## HfZr5Rh4Cu2 (space group I4mm), +4.5% biaxial strain in the (110) plane, other dimensions held
r2SCAN results
mean density of states in a window of roughly ±0.4 eV centred on E_F: 0.871 states/eV per atom
energy relative to the unstrained structure: 65.20 meV atom⁻¹
mean in-plane stress (negative in compression): 12.11 GPa

## Y2H2SeS3 (space group Pm), -0.75% uniaxial strain along [010]
r2SCAN+D3(BJ) results
longest Se–X distance (X = first-shell neighbor): 2.880 angstrom
mean transverse strain ε_trans: 0.192 %

## AgIrW2 (space group Pmmm)
PBEsol results
ΔE_f: 0.22 eV per atom

## alpha-stannous oxide (space group P4/nmm), -3% uniaxial strain along [110]
r2SCAN+D3(BJ) results
min. optical phonon freq. at Γ (imag. as negative): 116.3 cm⁻¹

## ScLuTe2BrCl (space group Pmm2)
rVV10 results
remark: without LO-TO splitting
highest Γ-point phonon frequency: 259 cm⁻¹

## Al3NiTa2 (space group P6_3/mmc), at 10 GPa
r2SCAN results
mean density of states in a window of roughly ±0.4 eV centred on E_F: 0.386 states/eV per atom

## Sr2SiGeO6 (space group Fm-3m)
PBEsol results
ΔE_f: -2.61 eV per atom

## Ta3Ga (space group Pm-3n)
MACE-MPA-0 (machine-learned potential) results
longitudinal sound velocity v_l (polycrystalline): 3.597 km s⁻¹
v_t (polycrystal): 2.076 km s⁻¹
Debye temperature from elastic wave velocities: 268.4 K

## TiZrSi2 (space group Pmc2_1)
r2SCAN+rVV10 results
mean density of states in a window of roughly ±0.4 eV centred on E_F: 0.344 states/eV per atom

## ZnCd2BeSe4 (space group R3m)
HSE06 results
calculated direct gap E_g,dir: 1.860 eV

## AuCuDy2 (space group Fm-3m)
PET-OMat-S (machine-learned potential) results
remark: without LO-TO splitting
highest Γ-point phonon frequency: 113 cm⁻¹

## Ga2YSi2 (space group P-3m1)
HSEsol+SOC results
mean atomic volume: 19.6 Å3/atom

## PbVO2 (space group R-3m), +3% uniaxial strain along [1-100]
HSE06 results
mean atomic volume: 14.4 Å3/atom

## Al4PAs2Sb (space group R3m), at 3 GPa
HSE12s results
calculated direct gap E_g,dir: 1.447 eV

## Sn2BaO3 (space group C2/c)
HSE06 results
calculated direct gap E_g,dir: 2.269 eV

## BiLaCs2Te4 (space group P2/m)
PBEsol results
calculated direct gap E_g,dir: 1.571 eV

## Ru4FeMnHf2 (space group I4/mmm)
HSE06 results
mean atomic volume: 15.2 Å3/atom

## Al4Rh3Ru (space group P4/mmm)
r2SCAN results
mass density: 8.141 g/cm3
mean NN distance: 2.558 angstrom
lattice parameter a: 2.980 angstrom
unit-cell edge length c: 11.89 angstrom
mean distance d_avg of the 14 nearest atoms from the Rh site: 2.755 angstrom

## MoZrSe3Te (space group P3m1), +1.5% shear strain between [1-100] and [0001]
rVV10 results
min. optical phonon freq. at Γ (imag. as negative): 19.34 cm⁻¹

## Ga4N3P (space group Pm)
PET-MAD-S 1.6+D3(BJ) (machine-learned potential) results
min. optical phonon freq. at Γ (imag. as negative): 110.9 cm⁻¹

## Cu3Au-type Pt3Hf
r2SCAN+rVV10 results
calculated E_g: 0.00 eV

## Ga2In3N4As (space group R3m), +0.75% uniaxial strain along [0001]
r2SCAN+SOC results
mean density of states in a window of roughly ±0.2 eV centred on E_F: 0.055 states/eV per atom
energy relative to the unstrained structure: 0.515 meV atom⁻¹
uniaxial normal stress (compression negative): 1.510 GPa

## MgZn5Te6 (space group P3m1), -0.8% biaxial strain in the (10-10) plane
PET-OMat-S (machine-learned potential) results
energy relative to the unstrained structure: 0.892 meV atom⁻¹
mean in-plane stress (negative in compression): -0.587 GPa

## BaGeAs2O8 (space group C2/m), +1% biaxial strain in the (001) plane
vdW-DF3-opt2 results
calculated E_g: 2.97 eV